DFT results

SrLa<sub>2</sub>Co (R3m) / DFT (r2SCAN) / logarithmic derivative of the magnetic moment with respect to volume -0.32 / hydrostatic bulk modulus 20.9 GPa